Calculated properties

## VIr (space group P4/mmm), on the lattice of VNi
WC+SOC results
density of states within about 0.2 eV of the Fermi level: 0.935 states/eV per atom
mean Fermi velocity: 5.609 10⁵ m/s

## CaMgAgY (space group F-43m), +3.6% uniaxial strain along [110]
PBEsol results
density of states within about 0.2 eV of the Fermi level: 0.750 states/eV per atom
mean Fermi velocity: 3.981 10⁵ m/s
energy relative to the unstrained cell: 5.902 meV/atom
uniaxial stress, positive in tension: 2.091 GPa

## Cu5Al (space group F-43m), on the lattice of Cu5Sn
r2SCAN results
density of states within about 0.2 eV of the Fermi level: 0.429 states/eV per atom
Drude plasma energy (mean over directions): 7.613 eV
resistivity times mean free path, ρλ (mean over directions): 7.926 10⁻¹⁶ Ω m²

## C54 TiSi2 (space group Fddd), +1% biaxial strain in the (010) plane
HISS results
density of states within about 0.2 eV of the Fermi level: 0.273 states/eV per atom

## CaLaMg4 (space group Imm2), on the lattice of CaLaIn4
HSE06 results
density of states within about 0.2 eV of the Fermi level: 0.899 states/eV per atom

## TiPd3 (space group I4/mmm)
AM05 results
density of states within about 0.2 eV of the Fermi level: 0.555 states/eV per atom
mean Fermi velocity: 3.404 10⁵ m/s

## CaSc2Te3 (space group P-3m1), on the lattice of CaY2Te3
r2SCAN+rVV10 results
density of states within about 0.2 eV of the Fermi level: 0.497 states/eV per atom

## ordered NbAs0.25P0.75 (space group C2), +1.5% biaxial strain in the (001) plane
PBEsol results
density of states within about 0.2 eV of the Fermi level: 0.131 states/eV per atom
energy relative to the unstrained cell: 9.642 meV/atom
mean in-plane stress, positive in tension: 6.216 GPa

## HfTa2 (space group P-62m)
GAM results
density of states within about 0.2 eV of the Fermi level: 1.471 states/eV per atom

## YbPdAg4 (space group F-43m), on the lattice of YbPdCu4
r2SCAN+SOC results
remark: doubtful
density of states within about 0.2 eV of the Fermi level: 1.404 states/eV per atom

## CuSi (space group Immm)
HSE06 results
density of states within about 0.2 eV of the Fermi level: 0.194 states/eV per atom
mean Fermi velocity: 9.975 10⁵ m/s

## ZrAl (space group P4/mmm)
r2SCAN results
density of states within about 0.2 eV of the Fermi level: 0.682 states/eV per atom
mean Fermi velocity: 5.280 10⁵ m/s
Drude plasma energy (mean over directions): 5.423 eV
Drude plasma energy (in the basal plane): 5.776 eV
Drude plasma energy (along c): 4.637 eV
resistivity times mean free path, ρλ (mean over directions): 9.923 10⁻¹⁶ Ω m²

## W4Al3 (space group I4/mmm)
vdW-DF-cx results
density of states within about 0.2 eV of the Fermi level: 0.489 states/eV per atom

## TiPtCuAl (space group F-43m)
MS-B86bl results
density of states within about 0.2 eV of the Fermi level: 0.399 states/eV per atom
mean Fermi velocity: 2.843 10⁵ m/s

## W3V (space group P4/mmm)
TM results
remark: doubtful
density of states within about 0.2 eV of the Fermi level: 0.379 states/eV per atom

## La3InS (space group Pm-3m)
M06-SX results
density of states within about 0.2 eV of the Fermi level: 0.378 states/eV per atom